{"formula": "Ti5Co6Ni", "sg": "Immm", "case": "[010]–[100] shear strain: +1.5%", "xc": "r2SCAN", "average distance from each atom to its closest neighbor [angstrom]": 2.452, "smallest first-neighbour distance of cobalt [angstrom]": 2.410, "distance from cobalt to the furthest atom in its first coordination sphere [angstrom]": 2.914}
{"formula": "stannite copper zinc germanium sulfide", "case": "[001]–[100] shear strain: +1.5%", "xc": "r2SCAN", "average distance from each atom to its closest neighbor [angstrom]": 2.272, "smallest first-neighbour distance of germanium [angstrom]": 2.252, "distance from germanium to the furthest atom in its first coordination sphere [angstrom]": 2.258}
{"formula": "BaSrTi2O6", "sg": "P4/mmm", "case": "on the lattice of BaSrZr2O6", "xc": "r2SCAN", "average distance from each atom to its closest neighbor [angstrom]": 2.261, "mean bond length between the Ti site and its 6 nearest neighbours [angstrom]": 2.089}
{"formula": "LuScH4F2", "sg": "I4/mmm", "case": "in the LuAlH4F2 lattice", "xc": "HSE06", "average distance from each atom to its closest neighbor [angstrom]": 1.862, "mean bond length between the Sc site and its 6 nearest neighbours [angstrom]": 1.857}
{"formula": "CaPtGa6", "sg": "P4/mmm", "case": "+1% biaxial strain in the (001) plane, other dimensions held", "xc": "r2SCAN", "average distance from each atom to its closest neighbor [angstrom]": 2.636, "smallest first-neighbour distance of calcium [angstrom]": 3.300, "distance from calcium to the furthest atom in its first coordination sphere [angstrom]": 3.448}
{"formula": "Ruddlesden-Popper Ba2ZrO4", "sg": "I4/mmm", "case": "+3% uniaxial strain along [001], other dimensions held", "xc": "HSE06", "average distance from each atom to its closest neighbor [angstrom]": 2.292, "smallest first-neighbour distance of oxygen [angstrom]": 2.093, "distance from oxygen to the furthest atom in its first coordination sphere [angstrom]": 2.135}
{"formula": "BiNS2F6", "sg": "Cmmm", "case": "[100]–[010] shear strain: +2.25%", "xc": "HSE06+D3", "average distance from each atom to its closest neighbor [angstrom]": 1.840, "smallest first-neighbour distance of fluorine [angstrom]": 1.989, "distance from fluorine to the furthest atom in its first coordination sphere [angstrom]": 2.004}
{"formula": "CsGdSe2", "sg": "P63/mmc", "case": "on the lattice of CsGdS2", "xc": "PBEsol", "average distance from each atom to its closest neighbor [angstrom]": 2.958, "mean bond length between the Se site and its 3 nearest neighbours [angstrom]": 2.822}